- OH-covered SiO2 (0001) surface (α-quartz model) with 9.7 silanediol-type hydroxyls per nm², counted as OH, etch step (*O)2SiF2 + HF(g) + HF(g) → (*O)SiF3 + *OH + HF(g) (HF breaking the Si-O back bond, with a second HF as the proton's relay), 1.44 nm^2 surface supercell: HSE06-D3(BJ)//r²SCAN+rVV10 (remark: not checked against measurements; a better way to the gas may need less) E_des of the gaseous product 0.32 eV
- HF adsorbed on bare bixbyite-structured Y2O3(111), coverage 0.52 per nm², reacted: split into F (on Y) and H (on O), 1 F-H bond opened: ωB97M-V//r²SCAN+rVV10 (remark: not checked against measurements) reactive adsorption energy relative to the gas-phase molecule (negative = exothermic) -3.18 eV
- surface reaction H2(ads) + Cl(ads) → HCl(ads) + H(ads) on Rh(111) bearing 7.0 preadsorbed Cl per nm², cell cross-section 1.01 nm^2: rev-vdW-DF2 (remark: not checked against measurements) reaction energy at infinite separation of the adsorbed species -0.15 eV
- MnP-type NiSi(010) / C11b WSi2(110) junction, layers listed bottom to top, 5:8 commensurate supercell, up to 2.2% strain, close-packed directions misaligned by 2° between successive crystals: r²SCAN + Landauer transport (remark: this method missed its lab check on sharp joins of pure metals; an idealized interface; sensitive to the cell, as the crystal has few channels) RA product 10.4 fΩ m², average interface reflection coefficient for electrons coming from the NiSi below 88.3 %, R̄ (incident from the upper WSi2) 47.7 %, Landauer–Büttiker conductance per unit area 0.06517 ×10¹⁵ S/m²
- bare W(110) surface, reaction MoCp2H2 → C10H11Mo* + H* (by C-H scission; MoCp2H2 = bis(cyclopentadienyl)dihydridomolybdenum) at a full inhibitor layer of acetic acid (bound by AcOH → C2H3O2* + ½ H2; 7.4 per nm²), 10 Pa gas pressure, 1.48 nm² cell: transition-state theory on optB88-vdW//r²SCAN+rVV10 (remark: not checked against measurements; from a constrained structure, not a true saddle; with estimated vibrations) log10 of the rate constant from the adsorbed state in s⁻¹ at 250 °C -63.1
- gas-phase reaction Al(CH3CH(CH2)CH3)2(EtCp) → Al(CH3CH(CH2)CH3)(EtCp)(CH3) + CH3CHCH2: rev-vdW-DF2//PBE0-D3(BJ) (remark: not checked against measurements) ΔrH(298 K) 76.4 kJ/mol
- gas-phase reaction HfCp2Cl2 + HF → HfCpFCl2 + CpH: transition-state theory on PBE0-D3(BJ) (remark: not checked against measurements; the barrier from the reactants' complex may be much higher) log10 k_eff (s⁻¹) per molecule at 100 Pa co-reactant pressure and 200 °C -6.6, log10 k_eff (s⁻¹) per molecule at 100 Pa co-reactant pressure and 300 °C -5.1, log10 k_eff (s⁻¹) per molecule at 100 Pa co-reactant pressure and 400 °C -3.9
- brookite TiO2 alloyed with Ge on the Ti sublattice (2 Ge per 8 formula units), one quasi-random realization, no residual stress: HSE06 on r²SCAN+rVV10 geometries (remark: the same calculation in r2SCAN+rVV10 missed its lab check; these methods wrongly put other TiO2 phases below rutile; the brookite cell's phonons weren't tested) relative energy (rutile = 0) -15.0 meV per formula unit
- bare Cu(111), reaction SiMe3(NMe2) → SiMe3* + NMe2* (SiMe3(NMe2) = (dimethylamino)trimethylsilane), 0.88 nm² cell: RPBE//r²SCAN+rVV10 (remark: not checked against measurements) energy of the adsorbed products relative to the separated reactants 1.72 eV
- interstitial fluorine in amorphous indium gallium zinc oxide (In:Ga:Zn = 10:1:1), site where it relaxes to a fluoride ion in the -1 charge state, d(F–Zn) = 2.05 Å, d(F–In) = 2.33, 2.35 Å, EF = EC, μ_F = ½E(F2): HSE06 (remark: a learned potential made the glass; not checked against measurements; one site in one model) E_f (q = -1) -2.57 eV
- gas-phase dissociation Ga(O2CH)2⁺ → Ga(O2CH) + O2CH⁺ (rearranged): ωB97M-V//ωB97X-D3(BJ) (remark: not checked against measurements) fragmentation energy at 0 K 2.67 eV
- gas-phase reaction Sn(tBu)Cl3 → SnHCl3 + Me2C=CH2: r²SCAN-D4//PBE0-D3(BJ) (remark: not checked against measurements) ΔH_rxn at 298 K 121.0 kJ/mol
- gaseous Hf(N(CH3)2)4, 10 Pa in 100 Pa of N2: unimolecular rate theory on ωB97M(2)//PBE0-D3(BJ) (remark: the same calculation in ωB97M-V missed its lab check on main-group rates) log10 k_uni (k_uni in s⁻¹, summed over all one-step decomposition channels) at 100 °C -11.9, log10 k_uni (k_uni in s⁻¹, summed over all one-step decomposition channels) at 200 °C -6.7, log10 k_uni (k_uni in s⁻¹, summed over all one-step decomposition channels) at 300 °C -3.2, log10 k_uni (k_uni in s⁻¹, summed over all one-step decomposition channels) at 400 °C -0.4, decomposition temperature at a total one-step unimolecular rate of 0.01 s⁻¹ 340 °C
- conversion of adsorbed NH3 and adsorbed iodine into adsorbed NH2 and adsorbed HI on Ir(111): r²SCAN+rVV10//rev-vdW-DF2 (remark: the same calculation in rev-vdW-DF2 missed its lab check; no saddle, and the path may rise further) activation energy along the proposed path, from separately adsorbed reactants 2.96 eV
- the reaction (MeCp)* → cyclo[C(CH2)CHCHCHCH]* + H* on Pt(111): rev-vdW-DF2 dTS(C-H), breaking bond 1.46 angstrom, TS imaginary mode frequency with a frozen slab (absolute value) 822 cm-1, total net Bader charge of the adsorbed species in the TS geometry 0.26 e, ZPE(TS) − ZPE(reactant state) -0.15 eV
- pair of neutral Al and Y atoms in vacuum, lowest-lying state found, unrestricted orbitals: scalar-relativistic r²SCAN expectation value of the S² operator with the atoms 0.2 Å apart 2.01, expectation value of the S² operator with the atoms 0.25 Å apart 2.00, expectation value of the S² operator with the atoms 0.3 Å apart 2.00, expectation value of the S² operator with the atoms 0.35 Å apart 2.00, expectation value of the S² operator with the atoms 0.4 Å apart 2.00, expectation value of the S² operator with the atoms 0.45 Å apart 2.01